DFT results

Q: What does r2SCAN + spin-orbit coupling give for electrons as charge carriers in erbium oxysulfide [#164]?
A: The absolute Seebeck coefficient S(T = 600 K) at doping level N = 1e+18 cm⁻³ is -596 μV/K, the absolute Seebeck coefficient S(T = 600 K) at doping level N = 1e+19 cm⁻³ is -398 μV/K, the absolute Seebeck coefficient S(T = 600 K) at doping level N = 1e+20 cm⁻³ is -211 μV/K and the absolute Seebeck coefficient S(T = 600 K) at doping level N = 1e+21 cm⁻³ is -78 μV/K.

Q: What does r2SCAN + spin-orbit coupling give for electrons as charge carriers in Tl3ScF6 [#225]?
A: The absolute Seebeck coefficient S(T = 600 K) at doping level N = 1e+18 cm⁻³ is -691 μV/K, the absolute Seebeck coefficient S(T = 600 K) at doping level N = 1e+19 cm⁻³ is -493 μV/K, the absolute Seebeck coefficient S(T = 600 K) at doping level N = 1e+20 cm⁻³ is -296 μV/K and the absolute Seebeck coefficient S(T = 600 K) at doping level N = 1e+21 cm⁻³ is -112 μV/K.

Task: estimate the r2SCAN + spin-orbit coupling result for holes in BaLaAuSeS2 [Cmcm].
Answer: absolute Seebeck coefficient S(T = 600 K) at doping level N = 1e+18 cm⁻³ 660 μV/K, absolute Seebeck coefficient S(T = 600 K) at doping level N = 1e+19 cm⁻³ 463 μV/K, absolute Seebeck coefficient S(T = 600 K) at doping level N = 1e+20 cm⁻³ 273 μV/K and absolute Seebeck coefficient S(T = 600 K) at doping level N = 1e+21 cm⁻³ 113 μV/K

Task: estimate the HSE06 + spin-orbit coupling result for electrons as charge carriers in LiBa2Si3 [#70].
Answer: absolute Seebeck coefficient S(T = 600 K) at doping level N = 1e+18 cm⁻³ -116 μV/K, absolute Seebeck coefficient S(T = 600 K) at doping level N = 1e+19 cm⁻³ -251 μV/K, absolute Seebeck coefficient S(T = 600 K) at doping level N = 1e+20 cm⁻³ -273 μV/K and absolute Seebeck coefficient S(T = 600 K) at doping level N = 1e+21 cm⁻³ -109 μV/K

Task: estimate the r2SCAN + spin-orbit coupling result for electrons as charge carriers in indium(III) selenide [#44] (remark: The undoped crystal's own electrons and holes change the coefficient by 10 μV/K or more up to 10¹⁸ per cm³ at 900 K, and the second set's often at heavier doping and lower temperature too. Those values hang on the gap, and on giving electrons and holes the same relaxation time. r2SCAN usually makes a gap too narrow. HSE06 gives these bands a gap of 1.14 eV).
Answer: absolute Seebeck coefficient S(T = 600 K) at doping level N = 1e+18 cm⁻³ -335 μV/K, absolute Seebeck coefficient S(T = 600 K) at doping level N = 1e+19 cm⁻³ -157 μV/K and absolute Seebeck coefficient S(T = 600 K) at doping level N = 1e+20 cm⁻³ -51 μV/K

Task: estimate the HSE06 + spin-orbit coupling result for hole carriers in ScAuGe [#186].
Answer: absolute Seebeck coefficient S(T = 600 K) at doping level N = 1e+18 cm⁻³ -1 μV/K, absolute Seebeck coefficient S(T = 600 K) at doping level N = 1e+19 cm⁻³ 0 μV/K and absolute Seebeck coefficient S(T = 600 K) at doping level N = 1e+20 cm⁻³ 10 μV/K

Q: What does HSE06 + spin-orbit coupling give for holes in La2Si2O7 [C2/m]?
A: The absolute Seebeck coefficient S(T = 600 K) at doping level N = 1e+18 cm⁻³ is 774 μV/K, the absolute Seebeck coefficient S(T = 600 K) at doping level N = 1e+19 cm⁻³ is 575 μV/K, the absolute Seebeck coefficient S(T = 600 K) at doping level N = 1e+20 cm⁻³ is 378 μV/K and the absolute Seebeck coefficient S(T = 600 K) at doping level N = 1e+21 cm⁻³ is 191 μV/K.

Task: estimate the HSE06 + spin-orbit coupling result for electrons as charge carriers in CoSc7Br12 [#148] (remark: The electrons are so heavy that they may hop rather than move in bands, which the calculation assumes).
Answer: absolute Seebeck coefficient S(T = 600 K) at doping level N = 1e+18 cm⁻³ 248 μV/K, absolute Seebeck coefficient S(T = 600 K) at doping level N = 1e+19 cm⁻³ -275 μV/K, absolute Seebeck coefficient S(T = 600 K) at doping level N = 1e+20 cm⁻³ -344 μV/K and absolute Seebeck coefficient S(T = 600 K) at doping level N = 1e+21 cm⁻³ -144 μV/K

Q: What does HSE06 + spin-orbit coupling give for electrons as charge carriers in InGaTe3 [#9]?
A: The absolute Seebeck coefficient S(T = 600 K) at doping level N = 1e+18 cm⁻³ is -587 μV/K, the absolute Seebeck coefficient S(T = 600 K) at doping level N = 1e+19 cm⁻³ is -390 μV/K, the absolute Seebeck coefficient S(T = 600 K) at doping level N = 1e+20 cm⁻³ is -205 μV/K and the absolute Seebeck coefficient S(T = 600 K) at doping level N = 1e+21 cm⁻³ is -79 μV/K.

Q: What does r2SCAN + spin-orbit coupling give for hole carriers in BaAg2SnSe3S [#1] (remark: The undoped crystal's own electrons and holes change the coefficient by 10 μV/K or more up to 10¹⁸ per cm³ at 600 K and up to 10¹⁹ at 900 K, and the second set's often at heavier doping and lower temperature too. Those values hang on the gap, and on giving electrons and holes the same relaxation time. r2SCAN usually makes a gap too narrow. HSE06 gives these bands a gap of 0.98 eV)?
A: The absolute Seebeck coefficient S(T = 600 K) at doping level N = 1e+18 cm⁻³ is 452 μV/K, the absolute Seebeck coefficient S(T = 600 K) at doping level N = 1e+19 cm⁻³ is 280 μV/K and the absolute Seebeck coefficient S(T = 600 K) at doping level N = 1e+20 cm⁻³ is 113 μV/K.

Task: estimate the r2SCAN + spin-orbit coupling result for electrons as charge carriers in RbNbB2O6 [#31].
Answer: absolute Seebeck coefficient S(T = 600 K) at doping level N = 1e+18 cm⁻³ -655 μV/K, absolute Seebeck coefficient S(T = 600 K) at doping level N = 1e+19 cm⁻³ -458 μV/K, absolute Seebeck coefficient S(T = 600 K) at doping level N = 1e+20 cm⁻³ -268 μV/K and absolute Seebeck coefficient S(T = 600 K) at doping level N = 1e+21 cm⁻³ -106 μV/K

Task: estimate the HSE result for electrons as charge carriers in SmAuSn [#186].
Answer: absolute Seebeck coefficient S(T = 600 K) at doping level N = 1e+18 cm⁻³ -18 μV/K, absolute Seebeck coefficient S(T = 600 K) at doping level N = 1e+19 cm⁻³ -19 μV/K, absolute Seebeck coefficient S(T = 600 K) at doping level N = 1e+20 cm⁻³ -26 μV/K and absolute Seebeck coefficient S(T = 600 K) at doping level N = 1e+21 cm⁻³ -48 μV/K

Q: What does HSE06 + spin-orbit coupling give for hole carriers in Ba3SrCa2Te6 [#12]?
A: The absolute Seebeck coefficient S(T = 600 K) at doping level N = 1e+18 cm⁻³ is 550 μV/K, the absolute Seebeck coefficient S(T = 600 K) at doping level N = 1e+19 cm⁻³ is 354 μV/K, the absolute Seebeck coefficient S(T = 600 K) at doping level N = 1e+20 cm⁻³ is 173 μV/K and the absolute Seebeck coefficient S(T = 600 K) at doping level N = 1e+21 cm⁻³ is 50 μV/K.

Q: What does HSE06 + spin-orbit coupling give for hole carriers in ordered Sr0.2Ca0.8O [#12]?
A: The absolute Seebeck coefficient S(T = 600 K) at doping level N = 1e+18 cm⁻³ is 750 μV/K, the absolute Seebeck coefficient S(T = 600 K) at doping level N = 1e+19 cm⁻³ is 552 μV/K, the absolute Seebeck coefficient S(T = 600 K) at doping level N = 1e+20 cm⁻³ is 356 μV/K and the absolute Seebeck coefficient S(T = 600 K) at doping level N = 1e+21 cm⁻³ is 175 μV/K.

Q: What does HSE06 + spin-orbit coupling give for holes in Cu2CdGeTeS3 [Cm]?
A: The absolute Seebeck coefficient S(T = 600 K) at doping level N = 1e+18 cm⁻³ is 650 μV/K, the absolute Seebeck coefficient S(T = 600 K) at doping level N = 1e+19 cm⁻³ is 453 μV/K, the absolute Seebeck coefficient S(T = 600 K) at doping level N = 1e+20 cm⁻³ is 267 μV/K and the absolute Seebeck coefficient S(T = 600 K) at doping level N = 1e+21 cm⁻³ is 112 μV/K.

Task: estimate the HSE06 + spin-orbit coupling result for electrons as charge carriers in Sr2PbO4-type cadmium stannate.
Answer: absolute Seebeck coefficient S(T = 600 K) at doping level N = 1e+18 cm⁻³ -380 μV/K, absolute Seebeck coefficient S(T = 600 K) at doping level N = 1e+19 cm⁻³ -192 μV/K and absolute Seebeck coefficient S(T = 600 K) at doping level N = 1e+20 cm⁻³ -60 μV/K

Q: What does r2SCAN + spin-orbit coupling give for hole carriers in double perovskite strontium yttrium niobate (remark: The holes are so heavy that they may hop rather than move in bands, which the calculation assumes)?
A: The absolute Seebeck coefficient S(T = 600 K) at doping level N = 1e+18 cm⁻³ is 861 μV/K, the absolute Seebeck coefficient S(T = 600 K) at doping level N = 1e+19 cm⁻³ is 663 μV/K, the absolute Seebeck coefficient S(T = 600 K) at doping level N = 1e+20 cm⁻³ is 464 μV/K and the absolute Seebeck coefficient S(T = 600 K) at doping level N = 1e+21 cm⁻³ is 267 μV/K.

Task: estimate the r2SCAN + spin-orbit coupling result for electrons in CaCu2S2 [P-3m1].
Answer: absolute Seebeck coefficient S(T = 600 K) at doping level N = 1e+18 cm⁻³ -398 μV/K, absolute Seebeck coefficient S(T = 600 K) at doping level N = 1e+19 cm⁻³ -210 μV/K and absolute Seebeck coefficient S(T = 600 K) at doping level N = 1e+20 cm⁻³ -90 μV/K

Q: What does HSE06 + spin-orbit coupling give for hole carriers in AgZn2InS4 [#121]?
A: The absolute Seebeck coefficient S(T = 600 K) at doping level N = 1e+18 cm⁻³ is 684 μV/K, the absolute Seebeck coefficient S(T = 600 K) at doping level N = 1e+19 cm⁻³ is 486 μV/K, the absolute Seebeck coefficient S(T = 600 K) at doping level N = 1e+20 cm⁻³ is 295 μV/K and the absolute Seebeck coefficient S(T = 600 K) at doping level N = 1e+21 cm⁻³ is 138 μV/K.

Q: What does r2SCAN + spin-orbit coupling give for electrons as charge carriers in Ca6Se5S [#12]?
A: The absolute Seebeck coefficient S(T = 600 K) at doping level N = 1e+18 cm⁻³ is -587 μV/K, the absolute Seebeck coefficient S(T = 600 K) at doping level N = 1e+19 cm⁻³ is -389 μV/K, the absolute Seebeck coefficient S(T = 600 K) at doping level N = 1e+20 cm⁻³ is -200 μV/K and the absolute Seebeck coefficient S(T = 600 K) at doping level N = 1e+21 cm⁻³ is -57 μV/K.

Q: What does HSE06 + spin-orbit coupling give for electrons as charge carriers in C2H18N8O8P2 [#2]?
A: The absolute Seebeck coefficient S(T = 600 K) at doping level N = 1e+18 cm⁻³ is -586 μV/K, the absolute Seebeck coefficient S(T = 600 K) at doping level N = 1e+19 cm⁻³ is -390 μV/K, the absolute Seebeck coefficient S(T = 600 K) at doping level N = 1e+20 cm⁻³ is -207 μV/K and the absolute Seebeck coefficient S(T = 600 K) at doping level N = 1e+21 cm⁻³ is -84 μV/K.

Task: estimate the HSE06 + spin-orbit coupling result for hole carriers in Ti2Sn3O10 [#35].
Answer: absolute Seebeck coefficient S(T = 600 K) at doping level N = 1e+18 cm⁻³ 644 μV/K, absolute Seebeck coefficient S(T = 600 K) at doping level N = 1e+19 cm⁻³ 446 μV/K, absolute Seebeck coefficient S(T = 600 K) at doping level N = 1e+20 cm⁻³ 250 μV/K and absolute Seebeck coefficient S(T = 600 K) at doping level N = 1e+21 cm⁻³ 90 μV/K

Q: What does r2SCAN + spin-orbit coupling give for holes in Al6C3N2 [R-3m] (remark: The undoped crystal's own electrons and holes change the coefficient by 10 μV/K or more up to 10²⁰ per cm³ at 300 K, up to 10²¹ at 600 K and up to 10²¹ at 900 K, and the second set's often at heavier doping and lower temperature too. Those values, of which some even have their sign reversed, hang on the gap, and on giving electrons and holes the same relaxation time. r2SCAN can close a real gap. HSE06 gives these bands a gap of 0.40 eV)?
A: The absolute Seebeck coefficient S(T = 600 K) at doping level N = 1e+18 cm⁻³ is -80 μV/K, the absolute Seebeck coefficient S(T = 600 K) at doping level N = 1e+19 cm⁻³ is -79 μV/K, the absolute Seebeck coefficient S(T = 600 K) at doping level N = 1e+20 cm⁻³ is -58 μV/K and the absolute Seebeck coefficient S(T = 600 K) at doping level N = 1e+21 cm⁻³ is 82 μV/K.

Q: What does r2SCAN + spin-orbit coupling give for electrons in Pb(OH)Cl [C2/m]?
A: The absolute Seebeck coefficient S(T = 600 K) at doping level N = 1e+18 cm⁻³ is -565 μV/K, the absolute Seebeck coefficient S(T = 600 K) at doping level N = 1e+19 cm⁻³ is -368 μV/K, the absolute Seebeck coefficient S(T = 600 K) at doping level N = 1e+20 cm⁻³ is -178 μV/K and the absolute Seebeck coefficient S(T = 600 K) at doping level N = 1e+21 cm⁻³ is -41 μV/K.